DFT results

RPBE on r2SCAN geometries gives an P atom occupying an Ta site in amorphous Ta50N32O18 (averaged over the different sites) (remark: not checked against measurements; a learned potential made the glass; other atoms move most in some hops; only 2 sites gave a value; sites were chosen for an easy hop of the host's atom) a barrier to jump into a neighbouring Ta vacancy of 2.01 eV.

PBEsol on r2SCAN geometries predicts that an Bi atom occupying an Ta site in amorphous Ta50Si20N30 (averaged over the different sites) (remark: not checked against measurements; a learned potential made the glass; some hops end in hardly any well; only 2 sites gave a value; sites were chosen for an easy hop of the host's atom) has a barrier to jump into a neighbouring Ta vacancy of 0.36 eV.